DFT results

1. DyAuIn (space group P$\bar{6}$2m, hexagonal): DFT-PBE shear elastic modulus 39.4 GPa, Young modulus 102 GPa
2. Cs3CuZn2As3 (space group P-62m), no spin: r2SCAN+rVV10 shear elastic modulus 20 GPa, Young modulus 50.8 GPa
3. CaAuIn (space group Pnma, orthorhombic): DFT-r2SCAN shear elastic modulus 24 GPa, Young modulus 65 GPa
4. LuMgGa (space group P$\bar{6}$2m, hexagonal): DFT-r2SCAN shear elastic modulus 57.3 GPa, Young modulus 134 GPa
5. C15 ZrCo$_{2}$, spin-unpolarized: DFT-PBE shear elastic modulus 90 GPa, Young modulus 232 GPa
6. Gd$_{2}$Pd$_{2}$Bi (space group P4/mbm, tetragonal): DFT-r2SCAN shear elastic modulus 27 GPa, Young modulus 74 GPa
7. Sr$_{3}$Fe$_{2}$O$_{5}$Cl$_{2}$ (space group I4/mmm, tetragonal): DFT-r2SCAN shear elastic modulus 44 GPa, Young modulus 109 GPa
8. Gd$_{2}$MgPd$_{2}$ (space group P4/mbm, tetragonal): DFT-PBE shear elastic modulus 24.6 GPa, Young modulus 66 GPa
9. CuRhS$_{2}$ (space group P3m1, trigonal): DFT-r2SCAN shear elastic modulus 38 GPa, Young modulus 103 GPa
10. TiV$_{2}$C$_{3}$ (space group P6$_{3}$/mmc, hexagonal): DFT-r2SCAN shear elastic modulus 217 GPa, Young modulus 523 GPa
11. EuMg (space group Pm$\bar{3}$m, cubic): DFT-PBE shear elastic modulus 17 GPa, Young modulus 41 GPa
12. LaNi$_{4}$Ga$_{2}$As$_{2}$ (space group I4/mmm, tetragonal): DFT-r2SCAN shear elastic modulus 42 GPa, Young modulus 112 GPa
13. ErRuSn (space group Pnma): DFT-PBE shear elastic modulus 31.7 GPa, Young modulus 87 GPa
14. BaAg$_{5}$ (space group P6/mmm, hexagonal): r2SCAN+rVV10 shear elastic modulus 18 GPa, Young modulus 50 GPa
15. wurtzite-derived MgGeN$_{2}$: DFT-r2SCAN shear elastic modulus 92 GPa, Young modulus 232 GPa
16. BaCdSn (space group P6$_{3}$/mmc, hexagonal): DFT-r2SCAN shear elastic modulus 26.1 GPa, Young modulus 63 GPa